First-principles data

- calcium titanate-type magnesium aluminate: GW (G₀W₀@r²SCAN) computed electronic band gap 8.73 eV
- SmBS3 (Pna2_1): HSE06 (remark: 4f levels left out) computed electronic band gap 3.31 eV